First-principles data

Au2Si (Cmc2_1) | sX-LDA | calculated bandgap energy 0.00 eV
ordered In0.5Ga0.5As0.5P0.5 (P-4m2), -0.75% strain applied along the [001] axis | r2SCAN-L | calculated bandgap energy 0.64 eV
BiSbAlS4Cl (Cm), on the lattice of BiSbAlS4Br | DFT-LDA | calculated bandgap energy 1.53 eV
ordered PtBr0.5Cl2.5I (Cm) | HSE06+D3(BJ) (remark: doubtful) | calculated bandgap energy 1.35 eV
PdNiAuIn (Pmmm), -3% biaxial strain in the (001) plane | HSE06 hybrid DFT | calculated bandgap energy 0.00 eV
Mg2YAs2 (P-3m1) | M06-SX | calculated bandgap energy 0.00 eV
Hf2V3Ag (R-3m) | DFT (PBEsol) | calculated bandgap energy 0.00 eV
Cs2K2AgAuSb2 (P-1) | HSE06 hybrid DFT | calculated bandgap energy 1.38 eV
ordered Ge0.5Si0.5C (R3m), pressurized to 20 GPa | HSE06 hybrid DFT | calculated bandgap energy 0.91 eV
La2ZnAgGe2 (P-6m2) | r2SCAN meta-GGA | calculated bandgap energy 0.00 eV
Cu2PtNi (Pmmm), on the lattice of Ru2PtNi | vdW-DF-C09 | calculated bandgap energy 0.00 eV
ordered Mg0.25Hg0.75S0.25Se0.5Te0.25 (Cm), (100)-plane biaxial strain: +1.2% | rMGGAC | calculated bandgap energy 1.05 eV
Rb2KPdF6 (I4/m) | HSE06 hybrid DFT | calculated bandgap energy 0.00 eV
ordered Ge0.25Si0.75 (P-6m2) | HSE06 hybrid DFT | calculated bandgap energy 0.88 eV
Y2Ni2Sn (Immm) | PBEsol+SOC | calculated bandgap energy 0.00 eV
InAl5P6 (C222) | r2SCAN meta-GGA | calculated bandgap energy 1.95 eV
TiNiCuAl (P-6m2) | r2SCAN+SOC | calculated bandgap energy 0.00 eV
TaPt (R-3m) | HSE12s | calculated bandgap energy 0.00 eV [lab value: TaPt (phase not stated): band gap = 0 eV (a metal, no gap)]
VRh (Cmcm) | HSE06 hybrid DFT | calculated bandgap energy 0.00 eV
Mn3N (P-6m2) | HSE06 hybrid DFT | calculated bandgap energy 0.00 eV
Mo4STe7 (P3m1), -2% uniaxial strain along [0001] | r2SCAN+rVV10 | calculated bandgap energy 0.00 eV
TiNb3B4 (Cm) | optB88-vdW | calculated bandgap energy 0.00 eV
ordered Pb2Te2Se0.5S0.5 (P2/m) | HISS | calculated bandgap energy 0.00 eV
Ag2SeI4 (I4/m), in the unit cell of Ag2TeI4 | r2SCANh | calculated bandgap energy 2.16 eV
Al2S2ClBr (Cm), +2.4% biaxial strain in the (010) plane | DFT-LDA | calculated bandgap energy 3.11 eV
SrLaAuGa (F-43m) | SCAN | calculated bandgap energy 0.00 eV
Ag8SF6 (R-3) | HSE06 hybrid DFT | calculated bandgap energy 1.20 eV
YSc2InN4 (I4/mmm), -1% strain applied along the [110] axis | HSE06 hybrid DFT | calculated bandgap energy 1.60 eV
La2PdZnAs2O2 (P-4m2), (110)-plane biaxial strain: +2.4% | HSE06 hybrid DFT | calculated bandgap energy 0.00 eV
Ba2NbSnO6 (Fm-3m) | BEEF-vdW | calculated bandgap energy 0.00 eV
Ta2PtPd (Cmmm), (001)-plane biaxial strain: +0.5% | BEEF-vdW | calculated bandgap energy 0.00 eV
TaMo3Se7Te (P3m1) | HSE06+D3(BJ) | calculated bandgap energy 0.00 eV